[HSE06 hybrid DFT] trigonal C₃TaTi₂ [P3̄m1]: calculated band-gap energy = 0.00 eV
[r2SCAN+rVV10] tetragonal MoNiTa₂ [P4/mmm]: calculated band-gap energy = 0.00 eV
[RS-DDH] monoclinic SSe₃Si₂ [C2]: calculated band-gap energy = 3.64 eV
[HSE06 hybrid DFT] trigonal Al₂ScSi₂ [P3̄m1]: calculated band-gap energy = 0.00 eV